Simulation summary

Crystal  System  Functional  Remark  Result
the reaction Si2H6* → 2 SiH3* on Co/Si-terminated CoSi(100) precovered with 4.3 PF3 per nm²  1.17 nm² cell  r²SCAN+rVV10//rev-vdW-DF2  the same calculation in rev-vdW-DF2 missed its lab check on clean surfaces' barriers; the barrier may be too high, as the path starts above the reactants' lowest state; a lower path, on which other bonds change too, may exist; the slab's lower magnetic state isn't used  Ea from the adsorbed reactant 1.64 eV; reverse reaction barrier with respect to separately adsorbed products 2.80 eV; apparent activation energy relative to the gas-phase reactant 0.33 eV; transition-state energy relative to that on the clean surface, both referenced to the gas phase 2.40 eV
reaction Ir(EtCp)(CO)2* → Ir(cyclo[C(CHCH3)CHCHCHCH])(CO)2* + H* on Ir(111) precovered with 1.9 (EtCp) per nm²  1.61 nm² cell  rev-vdW-DF2  this method missed its lab check on clean surfaces' barriers; an adsorbate's ring lies on the surface, and has nearly left its metal  Ea from the adsorbed reactant 0.47 eV
reaction Mo(CO)* → Mo* + CO* on Mo/Si-terminated tetragonal MoSi2(110)  -  optB88-vdW//rev-vdW-DF2  the same calculation in rev-vdW-DF2 missed its lab check  Ea from the adsorbed reactant 0.07 eV
the reaction TiO(CH3CH(CH3)O)2* → Ti(CH3CH(CH3)O)2* + O* on N/Ti-terminated TiN(100)  -  rev-vdW-DF2  this method missed its lab check  Ea from the adsorbed reactant 2.62 eV
reaction Al(iPr-amd)I* → Al(iPr-amd)* + I* on Al-terminated Ni2Al3(10-11)  iPr-amd: N,N'-diisopropylacetamidinate  rev-vdW-DF2  this method missed its lab check  Ea from the adsorbed reactant 0.49 eV
chlorine transfer from adsorbed Al(CH3CH(CH2)CH3)Cl to the Al-terminated NiAl(100) surface leaving adsorbed Al(CH3CH(CH2)CH3)  -  optB88-vdW//rev-vdW-DF2  the same calculation in rev-vdW-DF2 missed its lab check  Ea from the adsorbed reactant 0.08 eV
reaction Al(N(CH3)2)(iPr-amd)* → Al(iPr-amd)* + N(CH3)2* on Al/Cu-terminated η2-CuAl(001) (axes b < c < a)  iPr-amd: N,N'-diisopropylacetamidinate  rev-vdW-DF2  this method missed its lab check  Ea from the adsorbed reactant 1.05 eV
SiH2I2(ads) → SiHI2(ads) + H(ads) on Si-terminated PtSi(011), axes b < a < c, at an Cl precoverage of 6.3 nm⁻²  1.58 nm² cell  optB88-vdW//rev-vdW-DF2  the same calculation in rev-vdW-DF2 missed its lab check on clean surfaces' barriers; the surface itself rearranges  Ea from the adsorbed reactant 1.45 eV; reverse reaction barrier with respect to separately adsorbed products 1.08 eV; apparent activation energy relative to the gas-phase reactant 0.97 eV
reaction acac* → CH3C(CH)O* + CH3CO* on Co/Si-terminated CoSi2(110)  acac: acetylacetonate  RPBE//rev-vdW-DF2  -  Ea from the adsorbed reactant 0.52 eV
the reaction SiH2I2* → SiHI2* + H* on Si-terminated tetragonal WSi2(112) precovered with 14.5 Si per nm²  1.24 nm² cell  rev-vdW-DF2  this method missed its lab check on clean surfaces' barriers; the surface itself rearranges; the layer rearranges into a lower form than its reference; an adsorbed state may be short-lived; the search may have missed a lower arrangement of the layer  Ea from the adsorbed reactant 0.29 eV
the reaction Al(CH3)2Cl* → Al(CH3)2* + Cl* on Al/Sc-terminated Al3Sc(111) precovered with 3.0 (Cp) per nm²  2.03 nm² cell  RPBE//rev-vdW-DF2  the surface itself rearranges; the saddle has no imaginary mode on a rigid slab; may include a further rebuilding of the surface; the reactant is unbound in this method, so this means little  Ea from the adsorbed reactant 0.44 eV
Si2Cl6(a) → SiCl2SiCl3(a) + Cl(a) on Si-terminated NbSi2(10-12) predosed to a coverage of 5.2 I atoms/nm²  1.53 nm² cell  optB88-vdW//rev-vdW-DF2  the same calculation in rev-vdW-DF2 missed its lab check on clean surfaces' barriers; DFT didn't follow the whole path  Ea from the adsorbed reactant 1.20 eV; apparent activation energy relative to the gas-phase reactant 0.42 eV
Hf(HCl)(NH)Cl* → Hf(NH)Cl* + HCl* on Hf/N-terminated HfN(100)  -  RPBE//rev-vdW-DF2  freeing the products takes more than this barrier; a reactant or product has no intact minimum; further bonds break past the saddle  Ea from the adsorbed reactant 0.07 eV
Pt(111): AlH2(N(CH3)3)* -> AlH(N(CH3)3)* + H*  -  rev-vdW-DF2  this method missed its lab check; a pose with a barely broken bond is lower; the path may rise further; only an estimate, as no saddle converged  Ea from the adsorbed reactant 0.17 eV
reaction NiCp(NO)* → Ni(cyclo[CCHCHCHCH])(NO)* + H* on Ni-terminated δ-Ni2Si(100) (axes b < a < c) precovered with 7.6 H per nm²  1.05 nm² cell  optB88-vdW//rev-vdW-DF2  the same calculation in rev-vdW-DF2 missed its lab check on clean surfaces' barriers; the layer rearranges into a higher form than its reference, and a lower one may exist; the barrier may be too high, as the path starts above the reactants' lowest state  Ea from the adsorbed reactant 1.78 eV
elementary step SiH4* → SiH3* + H* on RuSi(110) (CsCl structure, Ru/Si termination) precovered with 13.4 O nm⁻²  0.97 nm² cell  r²SCAN+rVV10//rev-vdW-DF2  the same calculation in rev-vdW-DF2 missed its lab check on clean surfaces' barriers; the surface itself rearranges; the layer rearranges into a lower form than its reference; it may split as it lands; the layer has a lower arrangement that the search missed; counts from the reactant's rearranged layer; the top may be too high, as its layer is in a higher form than the reactant's; may include a further rebuilding of the surface; DFT didn't follow the whole path; an earlier saddle may be higher  Ea from the adsorbed reactant 0.30 eV
reaction AlH3(N(CH3)3)* → AlH2(N(CH3)3)* + H* on Al-terminated Al3Ta(110) precovered with 7.2 Cl per nm²  1.4 nm² cell  r²SCAN+rVV10//rev-vdW-DF2  the same calculation in rev-vdW-DF2 missed its lab check on clean surfaces' barriers; the surface itself rearranges; an adsorbed state may be short-lived; the layer has a lower arrangement that the search missed; may include a further rebuilding of the surface  Ea from the adsorbed reactant 0.16 eV
reaction Ni(EtCp)2* → Ni(cyclo[C(CHCH3)CHCHCHCH])(EtCp)* + H* on Ni/Si-terminated NiSi(111) precovered with 1.3 (EtCp) per nm²  1.54 nm² cell  RPBE//rev-vdW-DF2  -  Ea from the adsorbed reactant 0.76 eV; reverse reaction barrier with respect to separately adsorbed products 0.91 eV
the reaction Cu(Me-amd)* → Cu* + Me-amd* on Al-terminated θ-CuAl2(001) precovered with 15.7 Al per nm²  1.46 nm² cell, Me-amd: N,N'-dimethylacetamidinate  optB88-vdW//rev-vdW-DF2  the same calculation in rev-vdW-DF2 missed its lab check on clean surfaces' barriers; the surface itself rearranges; an adsorbed state may be short-lived  Ea from the adsorbed reactant 0.40 eV
bond-breaking step that turns adsorbed SiCl2I into adsorbed SiCl2 plus iodine adatom on Si/Ti-terminated Ti5Si3(0001)  -  optB88-vdW//rev-vdW-DF2  the same calculation in rev-vdW-DF2 missed its lab check; the program warned about an electronic state  Ea from the adsorbed reactant 0.57 eV
SiHBr(ads) → SiH(ads) + Br(ads) on HfSi(210) (Si termination, b < c < a setting)  -  optB88-vdW//rev-vdW-DF2  the same calculation in rev-vdW-DF2 missed its lab check  Ea from the adsorbed reactant 0.01 eV
the reaction Si(CH3)2(N(C(CH3)(NCH3))(CH3))* → Si(CH3)(N(C(CH3)(NCH3))(CH3))* + CH3* on Co(0001)  -  r²SCAN+rVV10//rev-vdW-DF2  the same calculation in rev-vdW-DF2 missed its lab check  Ea from the adsorbed reactant 0.72 eV
reaction AlH(CH3)2* → AlH(CH3)* + CH3* on Al-terminated γ-TiAl(110) precovered with 8.8 Cl per nm²  1.37 nm² cell  optB88-vdW//rev-vdW-DF2  the same calculation in rev-vdW-DF2 missed its lab check on clean surfaces' barriers; the surface itself rearranges; the layer rearranges into a lower form than its reference; it may split as it lands; the layer has a lower arrangement that the search missed; counts from the reactant's rearranged layer; the top may be too high, as its layer is in a higher form than the reactant's; the search may have missed a lower arrangement of the layer; may include a further rebuilding of the surface; the layer is metastable  Ea from the adsorbed reactant 0.79 eV
the reaction N2O* → N2* + O* on Rh(111) precovered with 6.0 Cl per nm²  1.01 nm² cell  RPBE//rev-vdW-DF2  -  Ea from the adsorbed reactant 0.92 eV; reverse reaction barrier with respect to separately adsorbed products 2.64 eV; apparent activation energy relative to the gas-phase reactant 0.97 eV; transition-state energy relative to that on the clean surface, both referenced to the gas phase 0.58 eV
SiBr2CH3(ads) → SiBrCH3(ads) + Br(ads) on C54-TiSi2(131) (Si/Ti termination, a < b < c)  -  RPBE//rev-vdW-DF2  -  Ea from the adsorbed reactant 0.04 eV
the reaction CHCHCH* → CHCHC* + H* on Si-terminated Mo5Si3(110)  -  rev-vdW-DF2  this method missed its lab check; the barrier may be too low, as DFT didn't follow the whole path; the barrier may be far too high, as the path may not begin at the reactant's lowest pose  Ea from the adsorbed reactant 1.08 eV
reaction Ru(cymene)(chd)* → Ru(cyclo[C(C(CH3)2)CHCHC(CH3)CHCH])(chd)* + H* on Ru(0001) precovered with 5.7 CO per nm²  1.59 nm² cell, chd: 1,3-cyclohexadiene, cymene: p-cymene  optB88-vdW//rev-vdW-DF2  the same calculation in rev-vdW-DF2 missed its lab check on clean surfaces' barriers  Ea from the adsorbed reactant 0.68 eV; transition-state energy relative to that on the clean surface, both referenced to the gas phase 0.04 eV
elementary step cyclo[C(CH3)CH2CH2CH2CH]* → cyclo[C(CH3)CH2CH2CHCH]* + H* on ZrSi2(021) with Si termination (lattice setting c < a < b)  -  RPBE//rev-vdW-DF2  the reactant is unbound in this method, so this means little  Ea from the adsorbed reactant 1.11 eV
the reaction MoCp(CO)2(NO)* → MoCp(CO)2* + NO* on Mo(111)  -  rev-vdW-DF2  this method missed its lab check; an adsorbate's ring lies on the surface, and has nearly left its metal; it probably has a faster way to split  Ea from the adsorbed reactant 0.07 eV
reaction SiH2Cl2* → SiHCl2* + H* on Si-terminated IrSi(011) (axes b < a < c) precovered with 2.5 CH2CHCH2 per nm²  1.57 nm² cell  optB88-vdW//rev-vdW-DF2  the same calculation in rev-vdW-DF2 missed its lab check on clean surfaces' barriers  Ea from the adsorbed reactant 0.79 eV; reverse reaction barrier with respect to separately adsorbed products 2.04 eV; apparent activation energy relative to the gas-phase reactant 0.30 eV; transition-state energy relative to that on the clean surface, both referenced to the gas phase 0.70 eV
reaction Ta(N(CH3)2)5* → Ta(N(CH3)2)4* + N(CH3)2* on N-terminated ε-TaN(10-11)  -  rev-vdW-DF2  this method missed its lab check  Ea from the adsorbed reactant 0.24 eV; apparent activation energy relative to the gas-phase reactant -2.42 eV
surface reaction Si2Cl6* → SiCl2SiCl3* + Cl* over Si-terminated Mo3Si(110) with a preadsorbed Cl density of 7.4 per nm²  1.35 nm² cell  r²SCAN+rVV10//rev-vdW-DF2  the same calculation in rev-vdW-DF2 missed its lab check on clean surfaces' barriers; the barrier may be too high, as the path starts above the reactants' lowest state; the layer rearranges into a higher form than its reference, and a lower one may exist  Ea from the adsorbed reactant 2.36 eV; apparent activation energy relative to the gas-phase reactant 1.86 eV